First-principles data

Q: What does r2SCAN give for a neutral Sc vacancy (site 2 of 2) in Sc6Se5S [C2/m] (36-atom cell, from the pure elements)?
A: The energy of formation is 1.05 eV.

Q: What does HSE06 give for a neutral Cu vacancy (14-fold site) in Cu₁₂Sr [C2/m] (26-atom supercell, Cu-rich conditions) (remark: doubtful: it includes the strain energy of another functional's geometry)?
A: The energy of formation is 0.69 eV.

Task: estimate the rVV10 result for a neutral S vacancy (site 2 of 5) in Mo₄S₅SeTe₂ [Pm] (24-atom supercell, referenced to the pure elements).
Answer: energy of formation 3.09 eV

Q: What does r²SCAN+D3(BJ) give for a neutral N interstitial in Cu2RhSe4 [P2/m] (28-atom cell, from the pure elements) (remark: doubtful: it includes the strain energy of another functional's geometry)?
A: The energy of formation is 2.46 eV.

Q: What does MS2 give for a neutral Ni vacancy (next to 3 Mo, 2 Ni and 5 Si) in MoNi₂Si₃ [Pmc2₁] (24-atom supercell, referenced to the pure elements) (remark: doubtful: it includes the strain energy of another functional's geometry)?
A: The energy of formation is 2.11 eV.

Q: What does BEEF-vdW give for a neutral Ti vacancy (site 3 of 3) in O₅SrTi₂ [C2] (48-atom supercell, referenced to the pure elements) (remark: doubtful: it includes the strain energy of another functional's geometry)?
A: The energy of formation is 14.19 eV.

Q: What does optB86b-vdW give for a neutral Ga vacancy (next to 3 N) in Al₅Ga₃N₄P₄ [Pm] (32-atom supercell, referenced to the pure elements) (remark: doubtful: it includes the strain energy of another functional's geometry)?
A: The energy of formation is 3.54 eV.

Q: What does MACE-MPA-0 (machine-learned potential) give for a neutral monovacancy in trigonal Te [P3₁21] (27-atom supercell, referenced to the pure elements) (remark: doubtful: it relaxed to a cell whose proportions differ from the given one's by over 8%)?
A: The energy of formation is 0.24 eV.
In the lab, Te (P3121) shows a vacancy formation energy of 0.8 eV (single crystal, approximate, from quenched-in acceptor concentration attributed to vacancies, quenching).

Task: estimate the PET-OMat-S (machine-learned potential) result for a neutral Ta-on-Cr antisite in TaMo2CrN2 [P4mm] (24-atom cell, from the pure elements).
Answer: energy of formation -1.58 eV

Task: estimate the LDA result for a neutral Sb antisite on the I site in I₆KMnSb [P312] (27-atom supercell, referenced to the pure elements) (remark: doubtful: it includes the strain energy of another functional's geometry).
Answer: energy of formation 3.02 eV

Q: What does PBEsol give for a neutral Nb antisite on the Ti site (site 2 of 2) in N₅NbTi₂Zr₂ [R3m] (40-atom supercell, referenced to the pure elements) (remark: doubtful: the cell isn't fully relaxed)?
A: The energy of formation is 1.24 eV.

Task: estimate the N12 result for a neutral Si vacancy (next to 2 Ge and 2 Si) in SiGe [P21/m] (48-atom cell, Ge-rich) (remark: doubtful: it includes the strain energy of another functional's geometry).
Answer: energy of formation 2.57 eV

Q: What does r2SCAN give for neutral C at an interstitial site in Ag₁₅Pt [P6̄m2] (32-atom supercell, Pt-rich conditions) (remark: doubtful: it includes the strain energy of another functional's geometry)?
A: The energy of formation is 3.53 eV.

Q: What does PET-OMat-S (machine-learned potential) give for neutral interstitial S in FeIn₂S₄ [I4̄2m] (35-atom supercell, referenced to the pure elements)?
A: The energy of formation is 1.40 eV.

Task: estimate the HSE06 result for a neutral Ga vacancy (site 1 of 4) in Ga₄InP₂Sb₃ [R3m] (30-atom supercell, referenced to the pure elements) (remark: doubtful: it includes the strain energy of another functional's geometry).
Answer: energy of formation 2.55 eV

Task: estimate the MS-PBEl result for a neutral As antisite on the P site in Al₅AsP₂Sb₂ [Imm2] (70-atom supercell, referenced to the pure elements) (remark: doubtful: it includes the strain energy of another functional's geometry).
Answer: energy of formation 0.24 eV

Task: estimate the LDA result for neutral interstitial Zn in Cd₂S₂Se₃Zn₃ [Imm2] (30-atom supercell, referenced to the pure elements) (remark: doubtful: it includes the strain energy of another functional's geometry).
Answer: energy of formation 2.03 eV

Q: What does PET-OMat-S (machine-learned potential) give for a neutral Rh vacancy (next to 3 Ge and 8 Zn) in Rh2Zn4GeSi [P-6m2] (32-atom cell, from the pure elements)?
A: The energy of formation is 2.10 eV.

Task: estimate the PBEsol result for a neutral Sr vacancy in Ni₂Sb₂Sr [P4/nmm] (30-atom supercell, referenced to the pure elements).
Answer: energy of formation 3.50 eV

Q: What does LAK give for a neutral S vacancy (site 4 of 6) in Cd₄HgMgS₆ [Cm] (36-atom supercell, referenced to the pure elements) (remark: doubtful: it includes the strain energy of another functional's geometry)?
A: The energy of formation is 1.81 eV.

Task: estimate the BEEF-vdW result for a neutral B vacancy (site 1 of 2) in B₂CoMn [Pmc2₁] (32-atom supercell, referenced to the pure elements) (remark: doubtful: it includes the strain energy of another functional's geometry).
Answer: energy of formation 1.38 eV

Q: What does PET-MAD-S 1.6 (machine-learned potential) give for neutral interstitial Mg in AgGeMg₂Te₄ [I4̄2m] (32-atom supercell, referenced to the pure elements)?
A: The energy of formation is -1.16 eV.

Q: What does PET-OMat-S (machine-learned potential) give for a neutral Ga vacancy (site 4 of 4) in AsGaInP [R3m] (48-atom supercell, referenced to the pure elements)?
A: The energy of formation is 3.28 eV.

Q: What does PBEsol give for a neutral Cl antisite on the Mn site in cubic Cl₃CsMn (30-atom supercell, referenced to the pure elements)?
A: The energy of formation is 2.68 eV.

Task: estimate the TM result for a neutral O vacancy in CoO₆RuSr [P312] (27-atom supercell, referenced to the pure elements) (remark: doubtful: it includes the strain energy of another functional's geometry).
Answer: energy of formation 2.07 eV

Q: What does PBEsol give for a neutral Ga antisite on the Sb site in GaGeSb [R3̄m] (24-atom supercell, referenced to the pure elements)?
A: The energy of formation is 0.72 eV.

Q: What does r²SCAN+D3(BJ) give for a neutral In vacancy (site 3 of 4) in GaIn₄N₆Sc [Cm] (36-atom supercell, referenced to the pure elements) (remark: doubtful: it includes the strain energy of another functional's geometry)?
A: The energy of formation is 6.67 eV.

Q: What does HSE06 give for a neutral I vacancy in AgCu₂I₄ [P4̄2m] (28-atom supercell, referenced to the pure elements) (remark: doubtful: it includes the strain energy of another functional's geometry)?
A: The energy of formation is 0.32 eV.

Task: estimate the r2SCAN result for a neutral Nb vacancy (site 2 of 3) in Nb₇O₉Sr [P4/mmm] (34-atom supercell, referenced to the pure elements).
Answer: energy of formation 3.08 eV

Task: estimate the SCAN+rVV10 result for a neutral Mg vacancy in Mg2Pt6B [Fm-3m] (36-atom cell, from the pure elements) (remark: doubtful: it includes the strain energy of another functional's geometry).
Answer: energy of formation 4.12 eV

Q: What does r2SCAN give for a neutral Sc antisite on the Y site (site 2 of 4) in Sc₃Y₅ [P4mm] (32-atom supercell, Y-rich conditions)?
A: The energy of formation is -0.14 eV.

Task: estimate the PBEsol result for a neutral La vacancy (site 3 of 3) in Ir₃La₇ [P6₃mc] (40-atom supercell, La-rich conditions).
Answer: energy of formation 1.99 eV